First-principles data

| Compound | Functional | Remark | lg(k_rev/s⁻¹) at 300 °C, site-normalised, unit coverages |
|---|---|---|---|
| the reaction Al(CH3)2I* → Al(CH3)I* + CH3* on Mo(110) | harmonic transition-state theory on rev-vdW-DF2 | this method missed its lab check on barriers; an adsorbate has partly split; a pose with a barely broken bond is lower; no saddle was found on the path; a reactant or product has no intact minimum; further bonds break past the saddle | -9.1 |